Calculated properties

orthorhombic AuSnSb2 [Cmmm], at 1 GPa; PET-OMat-S (machine-learned potential); average volume per atom 26 Å3/atom
monoclinic CsTaOBr2Cl2 [C2]; DFT (r2SCAN); me* 1.81 m_e
cubic Y3BiO [Pm-3m]; DFT-PBEsol; average volume per atom 21 Å3/atom
tetragonal V2Co [I4/mcm]; hybrid DFT (HSE06); DOS within ~0.2 eV of EF 0.686 states/eV per atom
hexagonal RbAlSi [P-6m2]; DFT-PBEsol; average volume per atom 30 Å3/atom
3R-MoS2 [R3m], at 4 GPa; DD-RSH-CAM; calculated direct gap Eg,dir 2.247 eV
rhombohedral Al2GaAs3 [R3]; DFT-PBEsol (remark: doubtful); low-frequency dielectric constant 13
orthorhombic In2AlBP4 [Amm2]; GFN1-xTB (tight binding); minimum optical phonon frequency ω_min at the Γ point (imaginary modes negative) 29.69 cm-1
tetragonal Sr2HfS4 [I4/mmm]; DFT (LDA); minimum optical phonon frequency ω_min at the Γ point (imaginary modes negative) -79.56 cm-1
TiCo2Pt [P4/mmm], -1.5% biaxial strain in the (001) plane; EAM (force field) (remark: doubtful: it relaxed to a cell whose proportions differ from the given one's by over 8%); energy relative to the unstrained structure 2.745 meV per atom; mean in-plane stress σ∥ (positive = tensile) -2.265 GPa
orthorhombic Ga2Al2N3As [Cmm2]; HISS; calculated bandgap energy 0.7 eV
cubic IrPTe [P2_13]; PET-MAD-S 1.6 (machine-learned potential); average volume per atom 19 Å3/atom
KNa2CuO2 [I4/mmm]; DFT (LDA) (remark: doubtful: it includes the strain energy of another functional's geometry); enthalpy of formation -1.3 eV per atom
SrGa2P2 [P63/mmc]; DFT (r2SCAN) (remark: without LO-TO splitting); highest phonon wavenumber at q = 0 (without LO–TO splitting) 320 cm-1
trigonal Pd2Tl3 [P-3m1], (10-10) biaxial strain, ε = -1.6%; hybrid DFT (HSE06); minimum optical phonon frequency ω_min at the Γ point (imaginary modes negative) 53.88 cm-1
cubic Ag3Ga [Pm-3m], (111) biaxial strain, ε = +1.6%; hybrid DFT (HSE06) (remark: without LO-TO splitting); highest phonon wavenumber at q = 0 (without LO–TO splitting) 150 cm-1